First-principles data

The reaction Hf(NMe2)4 → C8H23HfN4* + H* (by C-H scission; Hf(NMe2)4 = tetrakis(dimethylamido)hafnium) at a full inhibitor layer of butanethiol (bound by BuSH → C4H9S* + ½ H2; 5.7 per nm²), less one molecule per cell, on bare Ru(0001) (1.57 nm² cell, gas at 10 Pa) was studied in transition-state theory on optB88-vdW//r²SCAN+rVV10 (remark: not checked against measurements; an unconfirmed saddle; with estimated vibrations), where its Arrhenius E<sub>a</sub> of the reaction from the adsorbed state at 250 °C equals 2.13 eV, its base-10 logarithm of the unimolecular rate constant from the adsorbed state in s⁻¹ at 250 °C equals -11.9 and its log10 of the reaction probability at 250 °C equals -23.1. The reaction InI* + F* + HI(g) → InI2* + HF(g) at a top In atom (originally bonded to 6 F) on InF3(01-12) (1.17 nm² cell) was studied in r²SCAN+rVV10 (remark: not checked against measurements; a state may be metastable), where its reaction energy of the ligand's uptake equals 0.02 eV. Ga diffusion along the Σ9 (221)[1-10] symmetric tilt grain boundary in fcc Al was studied in DFT (r2SCAN) (remark: this method missed its lab check), where its segregation energy, E<sub>seg</sub>, with respect to the most stable bulk site in Al (negative for attraction) equals -0.21 eV. the aqueous oxidation of the Si-Sn bond of SiH3-SnH3 (a cluster model of SiGeSn) by peracetic acid (3 further explicit waters, etchant at 1 mol/L, one-step oxidation) was studied in ωB97M-V/SMD//B3LYP-D4 (remark: this method missed its lab check), where its gas-phase electronic contribution to ΔG‡ at 25 °C equals 101.2 kJ/mol, its continuum solvation contribution to ΔG‡ at 25 °C equals -45.7 kJ/mol, its zero-point vibrational energy (ZPVE) contribution to the Gibbs energy of activation at 25 °C equals 0.3 kJ/mol, its ΔH‡_thermal (25 °C, excl. ZPE) equals -1.9 kJ/mol and its activation entropy term −TΔS‡ at 25 °C equals 53.1 kJ/mol. the aqueous Si(OSiH<sub>3</sub>)<sub>2</sub>(NH<sub>2</sub>)-OSiH<sub>3</sub> + HF reaction (Si–O cleavage, silicon oxynitride cluster model) (associative alternative to the lowest reaction path identified, at 1 M etchant with 3 more explicit waters) was studied in ωB97M-V/C-PCM//B3LYP-D4 (remark: this method missed its lab check; the vibrations don't confirm a saddle), where its overall free-energy barrier ΔG‡ (25 °C, largest climb from the reactants or any earlier minimum) equals 40.6 kJ/mol. magnesium-doped ZrO<sub>2</sub> in the polar Pca2_1 phase, Mg on 3.12% of cation sites with compensating V_O on 1.56% of O sites (epitaxially strained to the (111) plane of the polar phase at +1% biaxial strain, in its own lowest-energy orientation, single Zr<sub>31</sub>MgO<sub>63</sub> SQS) was studied in r²SCAN+rVV10 (remark: not checked against measurements), where its shortest axis of the pseudocubic unit cell equals 5.083 Å, its intermediate edge length of the pseudocubic cell equals 5.106 Å and its longest pseudocubic lattice constant equals 5.288 Å. Within r²SCAN-D4//ωB97X-D3(BJ), the gas-phase dissociative ionization e⁻ + NiPr2 → (CH3)2CHNC(CH3)2 + H⁺ + 2 e⁻ (parent molecule: diisopropylaminyl radical) (remark: not checked against measurements) is found to have a reaction threshold energy from thermochemistry at 0 K of 14.95 eV. Within scalar-relativistic r²SCAN, an isolated neutral Be–Re atom pair (lowest-energy state found, μ > 0 for Re(δ+) polarity) is found to have a dipole moment μ at an interatomic distance of 0.45 Å of 1.56 D, a dipole moment μ at an interatomic distance of 0.5 Å of 1.75 D, a dipole moment μ at an interatomic distance of 0.6 Å of 2.19 D, a dipole moment μ at an interatomic distance of 0.7 Å of 2.52 D, a dipole moment μ at an interatomic distance of 0.8 Å of 2.67 D and a dipole moment μ at an interatomic distance of 0.9 Å of 2.67 D. Within hybrid DFT (HSE06), Rh incorporated on the Ti sublattice (Rh<sub>Ti</sub>) in anatase TiO<sub>2</sub> (remark: the carriers may be the host's own; a charge may not be stable; a further charge may be stable) is found to have a highest thermodynamically stable charge state of 3 e. Within ωB97X-D3(BJ), gaseous SnF2(NH2) (name: amidodifluorotin) is found to have a Hirshfeld charge on Sn of 0.65 e, a Hirshfeld partial charge on each fluorine atom of -0.30 e, a net charge on the amido ligand from Hirshfeld population analysis of -0.05 e, a net Hirshfeld spin population at the Sn site of 0.57, a Hirshfeld atomic spin population of each F of 0.07 and a Hirshfeld spin population on the NH2 ligand of 0.28. Within ωB97X-D3(BJ), the abstraction reaction Ni(dmap)2(g) + H(g) → Ni(CH<sub>3</sub>N(CH<sub>3</sub>)CHCH(CH<sub>3</sub>)O)(dmap)(g) + H<sub>2</sub>(g) (dmap: 1-dimethylamino-2-propoxide) is found to have a reacting C-H bond length in reactant 1 of 1.10 Å, a Mayer bond index for the C-H bond that reacts in the first reactant of 0.90, a first reactant's Hirshfeld charge on nickel of 0.17 e and a Hirshfeld (stockholder) charge on the carbon atom at the site of reaction in the first reactant of -0.03 e. Within rev-vdW-DF2//r²SCAN+rVV10, the reaction AsH2C(CH3)3(g) → AsHC(CH3)3* + H* (dissociative adsorption; AsHC(CH3)3 goes to the In atom and H to the P atom) at two top atoms that surface each other across a trough (bare In and bare P) on clean (110) InP (periodic cell with a 1.47 nm² cross section) (remark: not checked against measurements) is found to have a reactant E<sub>ad</sub> (negative for exothermic adsorption) of -0.87 eV and an E(product) − E(separated reactants) of -0.75 eV. the gas-phase reaction Al(CH3CH(CH2)CH3)2(CH3) → Al(CH3CH(CH2)CH3)(CH3)2 + CH3CHCH2 was studied in transition-state theory on r²SCAN-D4//PBE0-D3(BJ) with Lindemann falloff (remark: the same calculation in ωB97M-V missed its lab check on main-group rates), where its log10 of the rate constant in s⁻¹ at 300 °C in 100 Pa of N<sub>2</sub> equals 0.9. Within transition-state theory on optB88-vdW//r²SCAN+rVV10, the reaction O-H* + Zr(NMe2)4 → O-Zr(NMe2)3* + HNMe2 (Zr(NMe2)4 = tetrakis(dimethylamido)zirconium) at a full inhibitor layer of acetic acid (bound by AcOH + OH* → C2H3O2* + H2O; 3.4 per nm²) on a-SiO<sub>2</sub> (4.1 OH/nm²) (1.45 nm² slab cell, gas phase at 10 Pa) (remark: not checked against measurements; from a constrained structure, not a true saddle; one patch of a glass that a learned potential made; the slab has a lower form; with estimated vibrations) is found to have a base-10 logarithm of the unimolecular rate constant from the adsorbed state in s⁻¹ at 250 °C of 2.7. The reaction Si-N + H2O → Si-OH + H-N of one molecule with one Si-N bond in hydrogenated amorphous SiCN with 21 atomic percent hydrogen (simulated as Si<sub>46</sub>N<sub>32</sub>C<sub>26</sub>H<sub>28</sub>) (avg. over 3 typical bond sites) was studied in rev-vdW-DF2 on r²SCAN+rVV10 geometries (remark: the same calculation in r2SCAN+rVV10 missed its lab check on reaction energies; the glass is a bond-switching model; this glass's gap and easiest reactions may be those of defects; many such bonds gave no path; at some sites the attacked bond doesn't fully break), where its E(product) − E(empty glass) − E(free molecule) equals 1.09 eV. Within harmonic transition-state theory on RPBE//rev-vdW-DF2, CCCC* + C2* formation from open-chain C6* on Al<sub>3</sub>Ta(110) with Al termination (chain-C6: a chain of bare carbon atoms) is found to have a log10(k<sub>f</sub>/s⁻¹) at 200 °C of -2.7, a log10(k<sub>f</sub>/s⁻¹) at 300 °C of -0.1, a log10(k<sub>f</sub>/s⁻¹) at 400 °C of 1.7 and a log10 of the reverse rate constant in s⁻¹ at 300 °C, per site at unit coverages of 5.7. Within r²SCAN-D4//ωB97X-D3(BJ), F atom elimination from RhF<sub>3</sub> upon gas-phase electron capture to leave the RhF<sub>2</sub>⁻ anion (remark: not checked against measurements) is found to have a reaction threshold energy from thermochemistry at 0 K of 0.54 eV. Within rev-vdW-DF2 with HSE06 band edges, B incorporated on the Ga sublattice (B<sub>Ga</sub>) in β-Ga<sub>2</sub>O<sub>3</sub> (4i lattice site bonded to 4 O, mean bond length 1.85 Å, formation energies referenced to the elements in their standard phases) (remark: not checked against measurements) is found to have a midgap formation energy of -0.48 eV and a stable charge state q at midgap E<sub>F</sub> of 0.00 e. An O atom (bonded to 2 In and 1 Ga; 3.78 Å from the defect) at interstitial H (charge -1; as H on metal; nearest metals In at 1.8 Å, In at 1.9 Å, Zn at 2.2 Å, Zn at 2.9 Å and Zn at 3.2 Å) in amorphous oxide with a metal composition of In:Ga:Zn = 1:1:2 was studied in HSE06 on r²SCAN geometries (remark: such values missed their lab check; a learned potential made the glass; usually not the lowest form at this charge; includes a lasting rearrangement of the glass), where its C_Q(¹⁷O) equals 4.22 MHz. gaseous HfMe(NMe2) (name: (dimethylamido)(methyl)hafnium) was studied in ωB97M-V//ωB97X-D3(BJ) (remark: not checked against measurements; more diffuse functions might bind the anion more), where its anion VDE equals 0.18 eV. a polar o-phase (Pca21) ZrO<sub>2</sub> (111) film with 3 layers of metal ions and vacuum on both sides (P along c, adsorption of 1 OH⁻ on the P+ surface and 1 H⁺ on the P− surface per 46 Å²) was studied in r²SCAN+rVV10 (remark: not checked against measurements), where its ECoN in cation layer 1 (numbered from the positive face of the polarization) equals 6.0, its ECoN in cation layer 2 (numbered from the positive face of the polarization) equals 6.7 and its ECoN in cation layer 3 (numbered from the positive face of the polarization) equals 5.9. the gas-phase reaction SiF2I2 → SiF2 + I2 was studied in CCSD(T)//PBE0-D3(BJ) (remark: not checked against measurements), where its ΔH_298K of reaction equals 278.7 kJ/mol. Within RPBE on r²SCAN geometries, interstitial Ti in amorphous Ta<sub>4</sub>N (atom relaxed after insertion at the largest voids, unweighted mean over sites) (remark: not checked against measurements; a learned potential made the glass) is found to have an E<sub>sol</sub> vs. bulk Ti of -0.18 eV. gadolinium-doped HfO<sub>2</sub> in the polar Pca2_1 phase, Gd on 6.25% of cation sites with compensating V_O on 1.56% of O sites (film orientation (001), biaxial strain +1%, alloy model: one Hf<sub>30</sub>Gd<sub>2</sub>O<sub>63</sub> SQS, domain state: single, tensor axes: 1 = long axis, 3 = P direction from the fluorite reference) was studied in DFT (r2SCAN) (remark: not checked against measurements), where its elastic modulus C44 equals 87 GPa, its elastic modulus C55 equals 70 GPa and its elastic modulus C66 equals 108 GPa. Within LDA on rescaled PBEsol geometries, the crystal surface cut parallel to the (1 1 -1) plane of molybdenum silicide (MoSi<sub>2</sub>) (C11b structure, unreconstructed, vicinal to (110), second lowest-energy edge termination in PBEsol at midway chemical potentials, whose least coordinated atom is Si with 5 neighbours, stoichiometric) (remark: not checked against measurements) is found to have a specific surface energy of 2.74 J/m^2. Within HISS, Sc on Hf's site in monoclinic HfO2 in P21/c (net spin 2 μB at charge +1 and 1 μB at charge 0) (remark: the same atoms are lower as another defect) is found to have an offset ΔQ of the potential energy curve minima for charge states +1 and 0 of 3.17 amu^½ Å and a peak atomic displacement for the +1/0 charge-state pair of 0.17 Å. Within HSE06-D3(BJ)//r²SCAN+rVV10, a full inhibitor layer of phenol (bound by phenol + OH* → C6H5O* + H2O) on a-Al<sub>2</sub>O<sub>3</sub> (7.2 OH/nm²) (supercell area 1.11 nm², surface density 3.6 molecules per nm²) (remark: r2SCAN+rVV10 missed its lab check on layers' densities and losses; one patch of a glass that a learned potential made; the slab has a lower form) is found to have a total reaction energy of the layer divided by its number of molecules of -0.52 eV and a ΔE<sub>r</sub> of re-attaching the weakest-held molecule of -0.42 eV. gaseous Ti(C5Me5)(OMe)2 (name: dimethoxo(pentamethylcyclopentadienyl)titanium) was studied in ωB97M-V//ωB97X-D3(BJ) (remark: not checked against measurements; a ground state's spin is unsure; more diffuse functions might bind the anion more; the ion is at best metastable), where its adiabatic electron affinity E<sub>ea</sub> equals -0.05 eV and its anion VDE equals 0.05 eV. Hf4CuP in P4/mcc (r2SCAN structure) was studied in DFT (r2SCAN), where its ballistic conductance per unit area across the (001) plane equals 0.526 ×10¹⁵ S/m², its ballistic conductance per unit area across the (100) plane equals 0.400 ×10¹⁵ S/m², its ballistic conductance per unit area across the (110) plane equals 0.408 ×10¹⁵ S/m², its ballistic conductance per unit area across the (101) plane equals 0.501 ×10¹⁵ S/m² and its ballistic conductance per unit area across the (111) plane equals 0.492 ×10¹⁵ S/m². Within r²SCAN+rVV10, Ir/Ir(111), single adatom at an A-type step with alternating Ir and Al edge atoms (remark: the adatom is metastable, as it's lower once it enters or rearranges the surface; the added element's arrangement is assumed) is found to have a minimum Ir distance at the step's foot of 2.51 Å, a QTAIM charge at the foot of the step of -0.51 e and an absolute Hirshfeld spin moment at the foot of the step of 0.00 μ_B. Within HISS + transition-state theory with a kT/h prefactor, an O vacancy near the interface of amorphous HfO2 on monolayer MoS2 (1.1 Å into the amorphous HfO2 from interface 1, total charge +1, reaction: H in the O vacancy → the vacancy + H on a nearby anion) (remark: one path at one site in one model; may include a change elsewhere in the stack; not checked against measurements) is found to have a base-10 logarithm of the zero-point-corrected forward rate in s⁻¹ at 125 °C of 0.9, a base-10 logarithm of the zero-point-corrected forward rate in s⁻¹ at 400 °C of 6.0, a log10 of the reverse-reaction rate per second with zero-point vibrational energy correction, 125 °C of 9.8 and a log10 of the reverse-reaction rate per second with zero-point vibrational energy correction, 400 °C of 11.3. an extra Ir atom in amorphous Ta2N (relaxed from the largest voids, mean over sites) was studied in PBEsol on r²SCAN geometries (remark: the same calculation in r2SCAN missed its lab check; a learned potential made the glass; other atoms move most in some hops; single hops understate the barrier to diffusion), where its energy barrier of the most facile single hop equals 1.52 eV and its solution energy at the transition state of the lowest-barrier hop (bulk Ir reference) equals 0.80 eV.